First-principles data

- monoclinic Hf5YN6 [C2/m, #12]: OFR2 DOS within ~0.4 eV of EF 0.304 states/eV per atom
- monoclinic AlWMoNb3 [Cm, #8]: DFT-PBEsol DOS within ~0.4 eV of EF 0.859 states/eV per atom, mixing energy relative to Mo4WAl and Nb4WAl in the C2/m structure 4.956 meV/atom
- CaPtP [P-3m1]: DFT-r2SCAN (remark: doubtful) DOS within ~0.4 eV of EF 0.493 states/eV per atom
- La8RuIrPt2 [P2/m], neutral Pt vacancy, 24-atom cell: DFT-HSE06 DOS within ~0.4 eV of EF 0.905 states/eV per atom
- tetragonal Cu6MgSi2 [P4/mmm, #123], point defect Mg_i^0, periodic cell with 36 atoms: DFT-r2SCAN DOS within ~0.4 eV of EF 0.266 states/eV per atom
- ThSi2-type YSi2 [I41/amd]: rMS-RPBEl DOS within ~0.4 eV of EF 0.411 states/eV per atom
- tetragonal ordered TiMnRhGa0.5Al0.5 [P-4m2, #115], point defect Rh_Ti^0 (site 2 of 2), periodic cell with 32 atoms: DFT-r2SCAN (remark: doubtful: the cells may be in different spin or electronic states, so their differences needn't come from the stated change) DOS within ~0.4 eV of EF 0.745 states/eV per atom, electron spin polarization in an energy window around EF -24.83 %, M_tot per cell 20.86 Bohr magnetons, maximum site-projected spin moment 3.593 Bohr magnetons
- tetragonal GaAu2Ba5 [I4/mcm, #140], point defect V_Ga^0, periodic cell with 32 atoms: r²SCAN+D4+SOC DOS within ~0.4 eV of EF 0.996 states/eV per atom
- monoclinic CuV5 [C2/m, #12], point defect Ag_Cu, substitution level 1/4: DFT-PBEsol DOS within ~0.4 eV of EF 1.148 states/eV per atom
- ScRu2RhGa4 [R-3m], In substituting for Ga (next to 6 Ga, 1 Rh, 4 Ru and 3 Sc), 1 in 16: DFT-HSE06 DOS within ~0.4 eV of EF 0.259 states/eV per atom
- trigonal AgGdMg [P31m, #157], point defect Hf_Gd, substitution level 1/9: HISS (remark: not the ground state) DOS within ~0.4 eV of EF 0.584 states/eV per atom, electron spin polarization in an energy window around EF 1.13 %, M_tot per cell 63.78 Bohr magnetons, maximum site-projected spin moment 7.371 Bohr magnetons
- tetragonal Al3MoSc4 [I4/mmm, #139], point defect V_Al^0 (8-fold site), periodic cell with 32 atoms: DFT-r2SCAN DOS within ~0.4 eV of EF 0.609 states/eV per atom
- hexagonal InPd2Sb [P-6m2, #187], point defect Ga_Sb, substitution level 1/8: DFT-PBEsol DOS within ~0.4 eV of EF 0.458 states/eV per atom
- orthorhombic Ni3Pt3Ti2 [Pmmm, #47], point defect Ti_Pt^0 (next to 6 Ni, 2 Pt and 4 Ti), periodic cell with 32 atoms: DFT-r2SCAN DOS within ~0.4 eV of EF 0.520 states/eV per atom, electron spin polarization in an energy window around EF 4.42 %, M_tot per cell 1.597 Bohr magnetons, maximum site-projected spin moment 0.603 Bohr magnetons
- monoclinic InPd5Sc6 [C2/m, #12], point defect V_Pd^0 (site 1 of 3), periodic cell with 24 atoms: rev-vdW-DF2 DOS within ~0.4 eV of EF 0.773 states/eV per atom
- YRh7 [Fm-3m], Cu substituting for Rh (next to 12 Rh), 1 in 28: SOGGA DOS within ~0.4 eV of EF 0.995 states/eV per atom
- trigonal Rh9TaNp2 [P-3m1, #164]: DFT-PBEsol DOS within ~0.4 eV of EF 1.632 states/eV per atom, electron spin polarization in an energy window around EF 56.03 %, GH 104.8 GPa, Young's modulus (Voigt–Reuss–Hill average) 275.8 GPa, highest Γ-point phonon frequency of the simulation cell 225.1 cm^-1, maximum site-projected spin moment 2.000 Bohr magnetons
- Co2Pt3NiCuAu [P-1]: DFT-PBEsol DOS within ~0.4 eV of EF 0.937 states/eV per atom, electron spin polarization in an energy window around EF -51.90 %, maximum site-projected spin moment 1.916 Bohr magnetons, mixing energy relative to Co2Pt3NiCu2 and Co2Pt3NiAu2 in the C2/m structure -1.159 meV/atom
- TiVCrMn [P4mm]: DFT-PBEsol DOS within ~0.4 eV of EF 1.102 states/eV per atom
- Ti2NbVSi4 [Pmmm], Pb substituting for Ti (next to 4 Nb and 8 Si), 25% Pb: rMS-RPBEl DOS within ~0.4 eV of EF 0.533 states/eV per atom
- Ta3B2 [P4/mbm], Cu substituting for Ta (12-fold site), 16.7% Cu: DFT-PBEsol DOS within ~0.4 eV of EF 0.254 states/eV per atom
- Sc2Se [P63/mmc], Zr substituting for Sc, 1 in 16: DFT-HSE06 (remark: doubtful: the cell isn't fully relaxed) DOS within ~0.4 eV of EF 0.903 states/eV per atom
- hexagonal InV4C2Sb [P-6m2, #187]: optB88-vdW DOS within ~0.4 eV of EF 0.791 states/eV per atom
- monoclinic Al4Cu2Ir2Ru [C2, #5], point defect Au_Ru, substitution level 1/4: DFT-r2SCAN DOS within ~0.4 eV of EF 0.544 states/eV per atom
- orthorhombic IrHfGe [Pnma, #62]: HSEsol DOS within ~0.4 eV of EF 0.431 states/eV per atom
- orthorhombic Pd3YBa2Sb4 [C222, #21]: MS-PBEl DOS within ~0.4 eV of EF 0.369 states/eV per atom
- tetragonal Pt12CrMg3 [P4/mmm, #123], point defect Ca_Mg (site 1 of 2), substitution level 1/6: DFT-r2SCAN DOS within ~0.4 eV of EF 0.814 states/eV per atom, electron spin polarization in an energy window around EF 13.29 %, M_tot per cell 5.036 Bohr magnetons, maximum site-projected spin moment 3.150 Bohr magnetons
- HfTaSe2Te2 [Cm], Cr substituting for Ta, 25% Cr: rVV10 DOS within ~0.4 eV of EF 0.408 states/eV per atom, electron spin polarization in an energy window around EF 0.13 %, M_tot per cell 2.715 Bohr magnetons, maximum site-projected spin moment 2.820 Bohr magnetons
- hexagonal Pt3Ti2Zr3 [P63/mcm, #193], point defect Zr_i^0, periodic cell with 32 atoms: DFT-r2SCAN DOS within ~0.4 eV of EF 0.946 states/eV per atom
- tetragonal Mo4Ta [I4/mmm, #139], point defect O_i^0, periodic cell with 25 atoms: SOGGA DOS within ~0.4 eV of EF 0.532 states/eV per atom
- cubic ZnAu7 [Fm-3m, #225], point defect In_Zn, substitution level 1/4: HSEsol DOS within ~0.4 eV of EF 0.259 states/eV per atom
- monoclinic ordered TiNbSi1.25Ge0.75 [Pm, #6], point defect Pb_Si (site 3 of 5), substitution level 1/10: r²SCAN+SOC DOS within ~0.4 eV of EF 0.514 states/eV per atom